1. hexagonal Rb₂AgAuTe₂ (space group P6̄m2): r2SCAN ΔE_f -0.78 eV/atom
2. tetragonal Ag₂CdZrTe₄ (space group I4̄2m): PBEsol θ_D from elastic constants 115.3 K
3. orthorhombic MnPbSeTe (space group Pmn2₁): rVV10 (remark: not the ground state) V/N 31.1 Å³/atom
4. cubic CaAg₂Sn (space group Fm3̄m): PBEsol V/N 20.8 Å³/atom
5. monoclinic K₃GeSe₃ (space group C2/m), (010) biaxial strain, ε = -2.4%: evGW@r²SCAN calculated smallest valence-to-conduction band gap at the same k-point 4.205 eV
6. tetragonal Ca₃AlO₄F (space group I4/mcm): AK13 (remark: doubtful) m_e* 1.73 m₀
7. Sb2S2Te (space group R-3m): TM (remark: doubtful: it includes the strain energy of another functional's geometry) ΔE_f -0.18 eV/atom
8. tetragonal RbClF (space group I4/mmm): BLYP V/N 27.4 Å³/atom
9. orthorhombic Cd₂ZnSeS₂ (space group Cmc2₁): HISS V/N 24.2 Å³/atom
10. cubic Ca₂CuSi (space group Fm3̄m): PBEsol (remark: without LO-TO splitting) top zone-centre optical mode 239 1/cm
11. cubic Mg₄SiGeO₈ (space group F4̄3m): r²SCAN+D3(BJ)-ATM low-frequency dielectric constant 7.8
12. GaAl2InPAs3 (space group Pm): SevenNet-l3i5+D3(BJ) (machine-learned potential) V/N 23.4 Å³/atom
13. orthorhombic Pb₂Sn₂Se₂STe (space group Pmmm): r²SCANh V/N 28.9 Å³/atom
14. rhombohedral Be₂CdZn₂S₅ (space group R3m), (112̄0) biaxial strain, ε = +3%: r2SCAN (remark: without LO-TO splitting) top zone-centre optical mode 601 1/cm
15. monoclinic K₂TiCl₂I₄ (space group C2/m), at the lattice parameters of K₂HfCl₂I₄: PBEsol (remark: doubtful) average ε_∞ 5.037, n_∞ (orientational average) 2.244
16. orthorhombic Nb₂RuMo (space group Pmmm): HSE06 calculated VBM–CBM gap 0.00 eV
17. TiNbAl6 (space group C2/m): r2SCAN cell parameter a 9.407 Å, b lattice parameter 3.824 Å, lattice parameter c 7.655 Å, density 3.998 g/cm³, average nearest-neighbor distance 2.701 Å, lattice parameter β (conventional cell) 114.1 degrees
18. hexagonal CaY₃ (space group P6̄m2): r2SCAN V/N 35.4 Å³/atom
19. Sr2AuN (space group R3m): PET-MAD-S 1.6 (machine-learned potential) elastic stiffness constant C44 26.77 GPa, VRH Poisson's ratio 0.283, polycrystalline longitudinal sound velocity 3.612 km/s, isotropic aggregate V_S 1.986 km/s, θ_D from elastic constants 228.3 K
20. tetragonal Y₂TiMoO₈ (space group I4̄): PBEsol low-frequency dielectric constant 19.2
21. rhombohedral SnGeSeTe (space group R3m), at p = 1.5 GPa: r2SCAN lowest optical phonon frequency at Γ (imaginary shown as negative) 65.33 1/cm, mean κ_lat (T = 300 K) 2.216 W/m-K, lattice contribution to the thermal conductivity normal to the c axis at room temperature 2.598 W/m-K, c-axis κ_lat at room temperature 1.454 W/m-K, isotropic average of the lattice thermal conductivity tensor at room temperature in the absence of isotopic disorder 2.252 W/m-K
22. hexagonal TiWS₂Te₂ (space group P6̄m2), ε_[112̄0] = -2%, uniaxial: HSE06 largest local magnetic moment (spin contribution) 0.094 μB
23. Sc4RhPd3 (space group P4/mmm): PBEsol V/N 17.1 Å³/atom
24. tetragonal ScRh₂CuB (space group P4/mmm): r2SCAN V/N 13.4 Å³/atom